{"formula": "GaSrAsO", "sg": "P6_3mc", "xc": "HSE", "calculated lowest direct bandgap [eV]": 2.23}
{"formula": "Sn2Ba3P4", "sg": "P2_1/c", "xc": "HSE", "calculated lowest direct bandgap [eV]": 1.43, "calculated band gap with SOC [eV]": 1.34}
{"formula": "NdBa2SbO6", "sg": "R-3", "xc": "HSE", "remark": "4f levels left out", "calculated lowest direct bandgap [eV]": 5.81}
{"formula": "Al8HfC7", "sg": "R-3m", "xc": "HSE", "calculated lowest direct bandgap [eV]": 1.31, "calculated band gap with SOC [eV]": 0.55, "density ρ [g/cc]": 4.30, "formation energy with respect to competing phases [meV/atom]": 10}
{"formula": "Sn3PbTe4", "sg": "Pm-3m", "xc": "HSE", "calculated lowest direct bandgap [eV]": 0.21}
{"formula": "BaLa2Sc2O7", "sg": "I4/mmm", "xc": "HSE", "calculated lowest direct bandgap [eV]": 5.05, "calculated band gap with SOC [eV]": 4.91}
{"formula": "Zr3Ba2S8", "sg": "C2/m", "xc": "HSE", "calculated lowest direct bandgap [eV]": 2.55, "calculated band gap with SOC [eV]": 2.39}
{"formula": "Cd4BeTe5", "sg": "I-4", "xc": "HSE", "calculated lowest direct bandgap [eV]": 1.91, "calculated band gap with SOC [eV]": 1.61}